First-principles data

Compound & Space group & Case & Theory & Theoretical bandgap [eV] \\
\hline
YRh2Zn2 & P4/mbm & (100) surface, 10.8 Å film & DFT-HSE06 & 0.00 \\
BaAg$_{2}$Sb$_{2}$ & P4/nmm & (110) surface, d$_{slab}$ = 9.5 Å & r2SCAN+SOC & 0.00 \\
Cu$_{6}$Zn$_{5}$Ge & P2/m & - & DFT-HSE06 & 0.00 \\
Nb$_{3}$V$_{2}$W$_{3}$ & Cmmm & - & HISS & 0.00 \\
Rb$_{3}$RhH$_{6}$ & Fm$\bar{3}$m & - & HISS & 5.20 \\
YScSb$_{2}$ & - & film with its surfaces parallel to the (001) planes, ~8 Å thick ({110} of the parent cubic lattice), outermost Sb replaced by As & rMS-RPBEl & 0.18 \\
Ga$_{5}$P$_{4}$Sb & Cm & (010) surface, d$_{slab}$ = 3.9 Å & HSE12 & 2.68 \\
Co$_{6}$Pd & I4/mmm & (100) surface, d$_{slab}$ = 6.3 Å & r2SCAN+rVV10 & 0.00 \\